First-principles data

Q: What does r2SCAN give for F7GeY (space group P2_1/c)?
A: The specific heat cv at 298 K is 0.617 J/(g K).

Task: estimate the HSE06 with spin–orbit coupling result for electron carriers in AgAlF6Mg (space group P-31c).
Answer: Seebeck coefficient S at T = 900 K and doping concentration 1e+18 cm⁻³ -570 uV/K, Seebeck coefficient S at T = 900 K and doping concentration 1e+19 cm⁻³ -373 uV/K and Seebeck coefficient S at T = 900 K and doping concentration 1e+20 cm⁻³ -188 uV/K

Q: What does r2SCAN give for AlBiPt2Zr2 (space group I-42d)?
A: The stiffness matrix element C11 is 208 GPa, the stiffness matrix element C12 is 101 GPa, the stiffness matrix element C13 is 97.5 GPa, the stiffness matrix element C33 is 207 GPa, the stiffness matrix element C44 is 67.5 GPa and the stiffness matrix element C66 is 66.8 GPa.

Q: What does r2SCAN give for Al16Co7Zr6 (space group Fm-3m)?
A: The average self-force constant of Zr is 154 N/m, the average self-force constant of Co is 144 N/m and the average self-force constant of Al is 151 N/m.

Task: estimate the HSE06 result for As3MnS6Tl (space group P31c).
Answer: electronic contribution to the dielectric constant 6.05, RI 2.46, birefringence 0.409, reflectance in the transparent region below the gap 0.178 and electronic polarizability 40.7 Å³ per formula unit

Task: estimate the r2SCAN result for Ba2O3Zn (space group C2/c) (temperature: 300 K).
Answer: lattice thermal conductivity κL 1.9 W/(m·K), phonon thermal conductivity of the isotopically pure crystal 1.9 W/(m·K), lattice thermal conductivity at a grain size of 100 nm 1.5 W/(m·K), lattice thermal diffusivity αL 0.92 mm²/s, heat capacity at constant volume (Cv) 2.11 MJ/(m³ K) and anharmonic phonon line width in % of frequency (heat-capacity-weighted average) 4.1

Q: What does r2SCAN give for Sr2YTaO6 (space group P21/c)?
A: The square root of the a-axis mean-square displacement of Sr at 298 K is 0.085 angstrom, the √⟨u_b²⟩ of Sr at 298 K is 0.088 angstrom, the root mean square atomic displacement (Sr, ∥ c, 298 K) is 0.087 angstrom, the square root of the a-axis mean-square displacement of Y at 298 K is 0.063 angstrom, the √⟨u_b²⟩ of Y at 298 K is 0.062 angstrom and the root mean square atomic displacement (Y, ∥ c, 298 K) is 0.064 angstrom.

Task: estimate the HSE06 with spin–orbit coupling result for electron carriers in CaF6Ge (space group Fm-3m).
Answer: Seebeck coefficient S at T = 300 K and doping concentration 1e+18 cm⁻³ -437 uV/K, Seebeck coefficient S at T = 300 K and doping concentration 1e+19 cm⁻³ -243 uV/K and Seebeck coefficient S at T = 300 K and doping concentration 1e+20 cm⁻³ -86 uV/K